First-principles data

a single Ni adatom at a close-packed step of fcc Co(100); RPBE (remark: the same calculation in r2SCAN+rVV10 missed its lab check on barriers); upper-terrace surface diffusion activation energy, hop mechanism: 0.562 eV; hop barrier for an adatom attached at the step's foot, moving along the step: 0.301 eV; step-descent barrier by hopping, from the upper step edge: 0.865 eV; Ehrlich-Schwoebel (ES) barrier, hopping mechanism, as descent saddle minus terrace saddle: 0.300 eV; E_a for step descent by exchange (initial state at the upper step edge): 0.758 eV; ΔE_ES for the exchange mechanism, E_TS(descent) − E_TS(terrace): 0.194 eV